Calculated properties

Formula & Symmetry & System & Method & Remark & Result \\
\hline
InC & Fm-3m & - & rSCAN & - & electronic density of states near the Fermi level (within about 0.2 eV) 0.506 states/eV per atom; average electron speed at the Fermi level 8.008 10⁵ m/s \\
ordered Ga0.5Al0.5 & Cm, monoclinic & - & WC & - & electronic density of states near the Fermi level (within about 0.2 eV) 0.392 states/eV per atom \\
Ba2TiVS6 & P-3m1, trigonal & under biaxial strain of +2% in the (0001) plane, other dimensions fixed & DFT-PBEsol & doubtful & electronic density of states near the Fermi level (within about 0.2 eV) 0.362 states/eV per atom; spin polarisation in the vicinity of the Fermi level 46.69 % \\
RhNi2Cu2Al5 & Cm, monoclinic & strained +4.5% in shear between [001] and [010] & DFT-r2SCAN & - & electronic density of states near the Fermi level (within about 0.2 eV) 0.350 states/eV per atom; E(ε) − E(0) 5.985 meV/atom; shear stress τ 3.104 GPa \\